First-principles data

Task: estimate the r2SCAN with spin–orbit coupling result for O8 Rb3 Se2 Tl1 (space group P-3m1).
Answer: valence-band spin-splitting energy 0.00 meV, k-linear spin-splitting coefficient of the valence band 0.00 eV Å, SOC-induced conduction-band spin splitting 0.00 meV and conduction-band spin-splitting constant α 0.00 eV Å

Q: What does r2SCAN meta-GGA give for YPt2Si2 (space group P4/nmm)?
A: The 4d orbital population per Y atom (occupied states) is 2.2, the occupied Y 4d band center relative to the Fermi level is -2.94 eV, the 5d orbital population per Pt atom (occupied states) is 8.9, the occupied Pt 5d band center relative to the Fermi level is -4.62 eV, the 3p orbital population per Si atom (occupied states) is 2.9 and the occupied Si 3p band center relative to the Fermi level is -4.40 eV.

Task: estimate the r2SCAN meta-GGA result for C1 Ga1 Sc1 Ti2 (space group P4/mmm).
Answer: DOS(E_F) 0.56 per eV per atom

Q: What does r2SCAN meta-GGA give for BaNi2In2 (space group C2/m)?
A: The reflectance at 450 nm is 46 %, the reflectance at 550 nm is 55 %, the reflectance at 633 nm is 58 % and the reflectance at 650 nm is 58 %.